| compound | symmetry | system | theory | surface energy [J/m²] |
|---|---|---|---|---|
| La7Mo7O30 | R-3 | (11-20) surface | r2SCAN+U | 0.47 |